Ga2GeSe (space group I-42d, tetragonal), temperature: 600, bands: hse06, doping: 20 | Boltzmann transport at a constant relaxation time (r2SCAN's bands fitted to HSE06's, with spin-orbit coupling) | CRTA Seebeck coefficient α at a p-type carrier density of 10²⁰ cm⁻³ and 600 K: 250 μV/K | p-type conductivity mass at 600 K and a doping level of 10²⁰ cm⁻³: 0.62 mₑ | Nv*K* for holes (p = 10²⁰ cm⁻³, T = 600 K): 4.1 | p-type PF_max (600 K, τ = 10 fs): 44.6 μW/(cm K²) | peak thermoelectric power factor (PF) for holes along the most favourable axis at 600 K with a constant relaxation time of 10 fs: 45.0 μW/(cm K²) | peak σS² along the most favourable axis relative to σS² along the least favourable axis at equal p-type doping (600 K): 1.0
ZnS (space group P6222), temperature: 600, bands: hse06, doping: 20 | Boltzmann transport at a constant relaxation time (r2SCAN's bands fitted to HSE06's, with spin-orbit coupling) | CRTA Seebeck coefficient α at a p-type carrier density of 10²⁰ cm⁻³ and 600 K: 227 μV/K | p-type conductivity mass at 600 K and a doping level of 10²⁰ cm⁻³: 0.54 mₑ | Nv*K* for holes (p = 10²⁰ cm⁻³, T = 600 K): 3.7 | p-type PF_max (600 K, τ = 10 fs): 35.8 μW/(cm K²) | peak thermoelectric power factor (PF) for holes along the most favourable axis at 600 K with a constant relaxation time of 10 fs: 76.3 μW/(cm K²) | peak σS² along the most favourable axis relative to σS² along the least favourable axis at equal p-type doping (600 K): 4.7
Mg5Te4S (space group I-4), temperature: 600, bands: hse06, doping: 20 | Boltzmann transport at a constant relaxation time (r2SCAN's bands fitted to HSE06's, with spin-orbit coupling) | CRTA Seebeck coefficient α at a p-type carrier density of 10²⁰ cm⁻³ and 600 K: 301 μV/K | p-type conductivity mass at 600 K and a doping level of 10²⁰ cm⁻³: 1.87 mₑ | Nv*K* for holes (p = 10²⁰ cm⁻³, T = 600 K): 1.4 | p-type PF_max (600 K, τ = 10 fs): 21.4 μW/(cm K²) | peak thermoelectric power factor (PF) for holes along the most favourable axis at 600 K with a constant relaxation time of 10 fs: 22.1 μW/(cm K²) | peak σS² along the most favourable axis relative to σS² along the least favourable axis at equal p-type doping (600 K): 1.1
ZnGeAsP (space group I2_12_12_1, orthorhombic), temperature: 600, bands: hse06, doping: 20 | Boltzmann transport at a constant relaxation time (r2SCAN's bands fitted to HSE06's, with spin-orbit coupling) | CRTA Seebeck coefficient α at a p-type carrier density of 10²⁰ cm⁻³ and 600 K: 198 μV/K | p-type conductivity mass at 600 K and a doping level of 10²⁰ cm⁻³: 0.47 mₑ | Nv*K* for holes (p = 10²⁰ cm⁻³, T = 600 K): 3.2 | p-type PF_max (600 K, τ = 10 fs): 33.9 μW/(cm K²) | peak thermoelectric power factor (PF) for holes along the most favourable axis at 600 K with a constant relaxation time of 10 fs: 35.1 μW/(cm K²) | peak σS² along the most favourable axis relative to σS² along the least favourable axis at equal p-type doping (600 K): 1.1